Computed values

## Ti5MoAu2 (P-4m2, #115)
mBEEF results
energy of formation: -0.4 eV per atom

## InGa2AlP4 (I-42m, #121)
TM results
energy of formation: -0.3 eV per atom

## SrCaCu2 (Amm2, #38)
PET-OMat-S (machine-learned potential) results
energy of formation: -0.1 eV per atom

## In3Al3As5Sb (Cm)
PBEsol results
energy of formation: -0.3 eV per atom

## BePb3S3Se (R3m)
HSE06 results
remark: doubtful: it includes the strain energy of another functional's geometry
energy of formation: -0.4 eV per atom

## Mg4Pd6SbAs (C2/m)
r²SCAN results
energy of formation: -0.6 eV per atom

## Pt2CoAl (P4/mmm, #123)
PBEsol results
energy of formation: -0.6 eV per atom

## CdPt5As (P4/mmm)
PET-OMat-S (machine-learned potential) results
energy of formation: -0.2 eV per atom

## ScAl3Ga2N6 (P3m1)
BLYP results
remark: doubtful: it includes the strain energy of another functional's geometry
energy of formation: -1.1 eV per atom

## Na2YAsO4 (P2/m, #10)
SevenNet-l3i5 (machine-learned potential) results
energy of formation: -1.9 eV per atom

## Nb8TeS3 (I4mm, #107)
r2SCAN+D3(BJ) results
energy of formation: -0.7 eV per atom

## Ti2PdAu3 (P4mm, #99)
PBEsol results
energy of formation: -0.6 eV per atom

## InGa3P3Sb (R3m, #160)
r²SCAN results
energy of formation: -0.3 eV per atom

## Ta2Fe2Ir3Rh (Fmmm, #69)
LDA results
remark: doubtful: it includes the strain energy of another functional's geometry
energy of formation: -0.4 eV per atom

## InGeTe3 (P-31m, #162)
LDA results
energy of formation: -0.2 eV per atom

## AgInS2O8 (C2/m, #12)
rSCAN results
remark: doubtful: it includes the strain energy of another functional's geometry
energy of formation: -1.5 eV per atom